Q: What does GGA-PBEsol give for Fe2PtPd2Ni2 [C2/m]?
A: The net magnetization is 1.18 μB/atom.

Q: What does LDA give for PtCoSn [C2/m] (on the lattice of PtCoGa)?
A: The net magnetization is 0.06 μB/atom.

Q: What does HSE give for OsTlI6 [R-3m]?
A: The net magnetization is 0.00 μB/atom.

Q: What does r²SCAN give for Cu2VAlO4 [P-3m1]?
A: The net magnetization is 0.25 μB/atom.

Task: estimate the HSE03 result for Mn3Pt4Cu [P4/mmm] (remark: not the ground state; doubtful: it relaxed to a cell whose proportions differ from the given one's by over 8%).
Answer: net magnetization 1.77 μB/atom

Task: estimate the vdW-DF-cx result for VSn3Se8 [P-3m1].
Answer: net magnetization 0.10 μB/atom

Task: estimate the PBEsol+U result for Ca2VO4 [I-42d] (collinear AFM, moments changing sign from one (001) plane to the next).
Answer: net magnetization 0.00 μB/atom

Task: estimate the MS1 result for Co2AgNi2Al5 [Amm2].
Answer: net magnetization 0.16 μB/atom

Q: What does HSE give for KFeSe2 [C2/c] (+0.75% biaxial strain in the (001) plane)?
A: The net magnetization is 0.00 μB/atom.

Task: estimate the mBEEF result for PuAl3 [Pm-3m].
Answer: net magnetization 0.00 μB/atom

Task: estimate the r²SCAN result for Ru3Co3Ni2 [Immm] (fixed Fe3Co3Ni2 cell).
Answer: net magnetization 1.37 μB/atom

Q: What does WC give for Fe5CoGa2 [Pbam]?
A: The net magnetization is 1.65 μB/atom.

Task: estimate the GGA-PBEsol result for Fe2WCSn [P4/mmm].
Answer: net magnetization 0.69 μB/atom

Q: What does v2-sregTM give for TiW2CrN4 [P3m1] (P3m1-type order, 4% pairs of dissimilar atoms)?
A: The net magnetization is 0.26 μB/atom.

Task: estimate the GGA-PBEsol result for Ca4AgTiN2 [Amm2].
Answer: net magnetization 0.38 μB/atom

Q: What does HISS give for ZrCuAl [Imma]?
A: The net magnetization is 0.42 μB/atom.